Simulation summary

| Compound | Space group | Case | Theory | Result | measured |
|---|---|---|---|---|---|
| Pb2TiSnO6 | Pmm2 | -1.5% biaxial strain in the (001) plane | DFT-r2SCAN | computed band gap 2.70 eV | - |
| NiFe | R-3m | +1.5% biaxial strain in the (0001) plane, other dimensions held | DFT-PBE | net magnetic moment 1.65 μB/atom | unstrained Fe0.5Ni0.5 (alloy, Fm-3m): saturation moment per atom = 1.56 μB (single crystal, 300 K, disordered, volume magnetization) |